According to GGA-PBEsol, a neutral Ge vacancy (V_{Ge}) (next to 2 S and 3 Se) in a sheet of Ge4SSe3 (relative to the pure elements, supercell of 32 atoms) (remark: doubtful) has an E_form of 1.08 eV. According to GGA-PBE, a neutral P vacancy in NbP (space group I41md) (36-atom cell, P-rich) (remark: doubtful) has an E_form of 4.01 eV. According to r²SCAN, a neutral C interstitial (C_{i}) in rhombohedral graphite (C) (space group No. 166) (relative to the pure elements, supercell of 32 atoms) (remark: doubtful: it includes the strain energy of another functional's geometry) has an E_form of 6.93 eV. According to GGA-PBEsol, a neutral Zr vacancy (V_{Zr}) in ZrCuSi2 (space group No. 129) (relative to the pure elements, supercell of 32 atoms) has an E_form of 4.85 eV. At the GGA-PBEsol level, a neutral Al vacancy (next to 1 As and 3 P) in Al2PAs (space group R3m) (under +1.2% of biaxial strain in the (0001) plane ({111} on the underlying cubic axes), 52-atom cell, from the pure elements) shows an E_form of 4.73 eV. According to PET-OMat-S (machine-learned potential), a neutral Co vacancy in Co (space group Fm-3m) (27-atom cell, from the pure elements) has an E_form of 1.77 eV. In the lab, Co (fcc, Fm-3m) shows a vacancy formation energy of 1.25 eV (polycrystal, 833 to 1333 K, inferred from quenched-in internal friction, attribution to single vacancies uncertain, quenching). According to GGA-PBE, a neutral Zr vacancy (V_{Zr}) (site 2 of 2) in Zr2HfSiO8 (space group No. 35) (relative to the pure elements, supercell of 24 atoms) has an E_form of 14.21 eV. At the r²SCAN level, a neutral Zn vacancy (V_{Zn}) in NiCuZn2 (space group No. 47) (relative to the pure elements, supercell of 32 atoms) (remark: doubtful: it includes the strain energy of another functional's geometry) shows an E_form of 1.45 eV. At the GGA-PBEsol level, a neutral F interstitial in PbSi3O8 (space group C2) (24-atom cell, from the pure elements) shows an E_form of 0.07 eV. According to WC, a neutral Zr-on-Hf antisite in HfZr4 (space group P-6m2) (40-atom cell, Hf-rich) (remark: doubtful: it includes the strain energy of another functional's geometry) has an E_form of -0.03 eV. According to MACE-MPA-0+D3(BJ) (machine-learned potential), a neutral Se vacancy (V_{Se}) (site 2 of 2) in SnSSe (space group No. 156) (relative to the pure elements, supercell of 24 atoms) has an E_form of 1.38 eV. At the MACE-MPA-0 (machine-learned potential) level, a neutral Sn vacancy (V_{Sn}) in SnSi7 (space group No. 8) (32-site supercell, μ_Si at the Si-rich limit) shows an E_form of 2.71 eV. At the r²SCAN level, a neutral Ti antisite on the Zr site (Ti_{Zr}) in ZrTiN2 (space group No. 123) (relative to the pure elements, supercell of 32 atoms) (remark: doubtful: it includes the strain energy of another functional's geometry) shows an E_form of 0.07 eV. At the optB88-vdW level, a neutral Al antisite on the Ru site (Al_{Ru}) in Ru2Al3 (space group No. 139) (25-site supercell, μ_Al at the Al-rich limit) (remark: doubtful: it includes the strain energy of another functional's geometry) shows an E_form of 0.10 eV. At the MACE-MPA-0+D3(BJ) (machine-learned potential) level, a neutral S vacancy (site 2 of 3) in HfZrS3Se (space group P3m1) (24-atom cell, from the pure elements) shows an E_form of 3.87 eV. According to GGA-PBE, a neutral Al vacancy (V_{Al}) (next to 10 Al and 2 Cu) in CuAl6 (space group No. 12) (28-site supercell, μ_Cu at the Cu-rich limit) has an E_form of 0.59 eV. At the PBE+D3(BJ) level, a neutral Te antisite on the Bi site (Te_{Bi}) (site 4 of 5) in Bi5SbSeTe8 (space group No. 1) (relative to the pure elements, supercell of 30 atoms) shows an E_form of 1.02 eV. According to GGA-PBEsol, a neutral Si interstitial (Si_{i}) in SnSi3 (space group No. 115) (32-site supercell, μ_Sn at the Sn-rich limit) has an E_form of 2.63 eV. At the GGA-PBEsol level, a neutral Ta vacancy (V_{Ta}) in a sheet of LiTa2S4 (relative to the pure elements, supercell of 28 atoms) shows an E_form of 5.11 eV. According to PBE+D3(BJ), a neutral W vacancy (V_{W}) in TaWS4 (space group No. 164) (relative to the pure elements, supercell of 36 atoms) has an E_form of 5.81 eV. According to GGA-PBE, a neutral Ag vacancy in AuAg (space group R-3m) (32-atom cell, Au-rich) has an E_form of 0.53 eV. According to PET-OMat-S (machine-learned potential), a neutral Sn vacancy (V_{Sn}) (site 1 of 2) in Sn5SiGe6 (space group No. 157) (relative to the pure elements, supercell of 36 atoms) has an E_form of 2.30 eV. At the PET-OMat-S (machine-learned potential) level, a neutral Ti vacancy in HfZrTiN3 (space group P3m1) (24-atom cell, from the pure elements) shows an E_form of 2.87 eV. At the DFT-LDA level, a neutral Si-on-Ge antisite (site 11 of 11) in Ge11Si (space group P1) (24-atom cell, Si-rich) (remark: doubtful: it includes the strain energy of another functional's geometry) shows an E_form of 0.15 eV. According to MACE-MPA-0 (machine-learned potential), a neutral Ge antisite on the Hf site (Ge_{Hf}) in Hf2ZrGeO8 (space group No. 10) (relative to the pure elements, supercell of 24 atoms) has an E_form of 6.30 eV. At the GGA-PBEsol level, a neutral In vacancy (V_{In}) (next to 3 As and 1 P) in In8PAs7 (space group No. 121) (relative to the pure elements, supercell of 32 atoms) shows an E_form of 3.40 eV. At the PBEsol+D3(BJ) level, a neutral Sn antisite on the Cd site (Sn_{Cd}) in Sr2PbO4-type Cd2SnO4 (relative to the pure elements, supercell of 28 atoms) (remark: doubtful: it includes the strain energy of another functional's geometry) shows an E_form of -0.23 eV. According to GGA-PBEsol, a neutral Al vacancy in GaAlO3 (space group R32) (40-atom cell, from the pure elements) has an E_form of 12.22 eV. According to SevenNet-0 (machine-learned potential), a neutral O vacancy (V_{O}) (site 4 of 6) in Pb3ZrTi2O9 (space group No. 99) (relative to the pure elements, supercell of 30 atoms) has an E_form of 4.55 eV. According to PBE+D3, a neutral N interstitial (N_{i}) in In3NAsSb (space group No. 156) (relative to the pure elements, supercell of 24 atoms) (remark: doubtful: it includes the strain energy of another functional's geometry) has an E_form of 0.53 eV. At the GGA-PBEsol level, a neutral Sr antisite on the K site (Sr_{K}) in KSrNbPO6 (space group No. 216) (relative to the pure elements, supercell of 40 atoms) shows an E_form of -1.39 eV. According to AM05, a neutral Si-on-Mo antisite in MoSi2 (space group Fmmm) (under +0.75% of biaxial strain in the (110) plane, 27-atom cell, Si-rich) (remark: doubtful: it includes the strain energy of another functional's geometry) has an E_form of 2.91 eV.